First-principles data

Formula & System & Functional & Remark & Result \\
\hline
amorphous SiO$_{2}$ with 4.1×10¹⁴ OH/cm² & reaction O-H* + AlMe3 → O-AlMe2* + CH4 (AlMe3 = trimethylaluminium) at a full inhibitor layer of acetic acid (bound by AcOH + OH* → C2H3O2* + H2O; 3.4 per nm²), 1.45 nm² surface unit cell & r2SCAN+rVV10 & one patch of a glass that a learned potential made; the slab has a lower form & Bader partial charge on the reacting O atom in the transition-state structure -1.55 e; Bader partial charge on the reacting H atom in the transition-state structure 0.44 e; Bader partial charge on the reacting Al atom in the transition-state structure 2.43 e; Bader partial charge on the reacting C atom in the transition-state structure -0.62 e \\
amorphous HfO$_{2}$ with 6.7×10¹⁴ OH/cm² & reaction O-H* + MoO2Cl2 → O-MoO2Cl* + HCl at a full inhibitor layer of aniline (bound by aniline + OH* → C6H6N* + H2O; 4.2 per nm²), 1.19 nm² surface unit cell & r2SCAN+rVV10 & an unconfirmed saddle; one patch of a glass that a learned potential made & Bader partial charge on the reacting O atom in the transition-state structure -1.06 e; Bader partial charge on the reacting H atom in the transition-state structure 0.48 e; Bader partial charge on the reacting Mo atom in the transition-state structure 2.60 e; Bader partial charge on the reacting Cl atom in the transition-state structure -0.52 e \\
amorphous Al$_{2}$O$_{3}$ with 7.2×10¹⁴ OH/cm² & reaction O-[C4H12NSi]* + MoOCl4 → O-MoOCl3* + [C4H12NSi]Cl at a full inhibitor layer of bis(dimethylamino)dimethylsilane (bound by SiMe2(NMe2)2 + H* → SiC4H12N* + C2H7N; 1.8 per nm²), less one molecule per cell,, 1.11 nm² surface unit cell & r2SCAN+rVV10 & an unconfirmed saddle; one patch of a glass that a learned potential made; other bonds change too; the slab has a lower form & Bader partial charge on the reacting O atom in the transition-state structure -1.08 e; Bader partial charge on the reacting Si atom in the transition-state structure 2.99 e; Bader partial charge on the reacting Mo atom in the transition-state structure 2.52 e; Bader partial charge on the reacting Cl atom in the transition-state structure -0.74 e \\